At the TASK level, the O interstitial near the amorphous Al2O3/bixbyite In2O3(001) interface (7.5 Å into the bixbyite In2O3 from interface 1, bonded to 1 In + 2 O at charge +2, bonded to 4 In at charge -2) (remark: one site in one model; a metastable level in HSE06; the defect moves or rebonds away from this site; its depth differs with its charge; the same calculation in HSE06 missed its lab check) shows a 0/-1 transition level above the VBM of bixbyite In2O3 of 1.94 eV and a -1/-2 transition level above the VBM of bixbyite In2O3 of 1.38 eV.